non-crystalline InGaZnO<sub>4</sub>, O atom (bonded to 1 In, 1 Ga and 1 Zn; 2.75 Å from the defect) at an O vacancy holding one H (charge -1; as H on metal; the missing O was bonded to 2 Ga and 1 Zn; nearest metals Zn at 1.6 Å, Ga at 1.8 Å, Ga at 1.9 Å, Zn at 3.2 Å and In at 3.3 Å); HSE06 on r2SCAN geometries (remark: such values missed their lab check; a learned potential made the glass; it may ionize in a larger cell; metals trap two of the electrons, and in HSE06 such forms are almost never as stable as charge +1); NQCC C_Q for ¹⁷O 4.84 MHz
amorphous indium gallium zinc oxide with an atomic ratio of In:Ga:Zn = 5:1:6, O atom (bonded to 3 In and 1 Zn; 2.66 Å from the defect) at an O vacancy holding one H (charge -1; as H on metal; the missing O was bonded to 1 In, 1 Ga and 1 Zn; nearest metals In at 1.7 Å, In at 2.0 Å, In at 2.3 Å, Zn at 2.3 Å and Zn at 3.7 Å); LAK on r2SCAN geometries (remark: such values missed their lab check; a learned potential made the glass; the structure isn't a minimum in HSE06; metals trap two of the electrons, and in HSE06 such forms are almost never as stable as charge +1); NQCC C_Q for ¹⁷O 2.30 MHz
amorphous indium gallium zinc oxide with an atomic ratio of In:Ga:Zn = 1:1:2, O atom (bonded to 2 Ga and 1 Zn at 1.86 to 1.92 Å), quenched, defect-free, sample ID 4; HSE06 on r2SCAN geometries (remark: such values missed their lab check; a learned potential made the glass); NQCC C_Q for ¹⁷O 3.74 MHz
amorphous indium gallium zinc oxide with an atomic ratio of In:Ga:Zn = 3:1:1, O atom (bonded to 3 In; 2.62 Å from the defect) at interstitial H (charge -1; as H on metal; nearest metals In at 1.9 Å, In at 2.1 Å, In at 2.9 Å, In at 3.2 Å and In at 3.7 Å); LAK on r2SCAN geometries (remark: such values missed their lab check; a learned potential made the glass; usually not the lowest form at this charge; includes a lasting rearrangement of the glass; the sign means little, as η is near 1); NQCC C_Q for ¹⁷O -3.89 MHz